{"compound": "trigonal Hf12Ti9Mo4Sn15", "space_group": "P-31m", "system": "(0001) slab", "method": "RPBE", "remark": "relaxed again to a volume 9% larger than its try's", "DFT (RPBE) adsorption energy for Cl* [eV]": -2.32, "DFT-RPBE OH adsorption energy [eV]": -2.14, "RPBE-calculated ΔE_ads(Cl) − ΔE_ads(OH) [eV]": -0.18}
{"compound": "KCd4P3", "space_group": "P4/mmm", "method": "r2SCAN+rVV10", "heat of formation [eV/atom]": -0.24}
{"compound": "Si: the Si(001) surface with 1 N, 1 O and 1 Si added, structure 775efa", "method": "PBEsol", "ΔE vs. initial structure [eV]": -0.96}
{"compound": "ThV2Si2", "space_group": "I4/mmm", "system": "(101) surface", "method": "DFT (r2SCAN)", "specific surface energy [J m-2]": 2.12}
{"compound": "rhombohedral La2SbI2", "space_group": "R-3m", "method": "rev-vdW-DF2", "heat of formation [eV/atom]": -1.43}
{"compound": "hexagonal Tl3OBr", "space_group": "P63/mmc", "method": "r2SCAN+rVV10", "crystallographic density Dx [g/cm3]": 8.88, "decomposition energy (negative if stable) [meV per atom]": 9, "cohesive energy per atom [eV/atom]": 3.06}
{"compound": "monoclinic Ga2SnO4Cl2", "space_group": "C2/m", "method": "r2SCAN+rVV10", "electron DOS mass [m₀]": 0.42, "lightest principal electron mass [m₀]": 0.31, "largest principal value of the conduction-band effective mass tensor [m₀]": 0.71, "energy separation to the next conduction band at the CBM [eV]": 2.46, "hole density-of-states effective mass [m₀]": 4.66, "lowest hole effective mass in any crystal direction [m₀]": 0.41}
{"compound": "monoclinic disodium trititanate (Na2Ti3O7)", "space_group": "P21/m", "method": "PET-MAD corrected by r2SCAN, by classical dynamics", "remark": "an upper limit", "log10 of the Na tracer diffusion coefficient (or its upper bound) at 600 K with 2% Na vacancies, from MD with a DFT-corrected potential [cm²/s]": -7.22, "log Na-ion conductivity (or upper bound) at 600 K with 2% Na vacancies [log₁₀ of S/cm]": -2.43}